crystal; space group; case; functional; result
tetragonal Zn2PBr; I-42d; -1.5% uniaxial strain along [001]; r2SCAN; "lowest optical phonon frequency at Γ (imaginary shown as negative) 42.07 cm-1; relative permittivity εr (electronic contribution, averaged over directions) 5.825; static refractive index n(0) averaged over directions 2.413; extraordinary minus ordinary refractive index 0.024"
cubic intermetallic Fe2Rh; Fd-3m; -; SevenNet-l3i5 (machine-learned potential); lowest optical phonon frequency at Γ (imaginary shown as negative) 49.16 cm-1